DFT results

1. Ru self-diffusion along the coincidence interface of Ru(0001) with N-terminated TiN(111), 16:13 coincidence cell, rotation angle 13.9°, TiN strained by 0.3% and 0.3%: r2SCAN (remark: this method missed its lab check; an idealized interface) formation energy of the Ru vacancy 0.77 eV, formation energy of the Ru self-interstitial 4.85 eV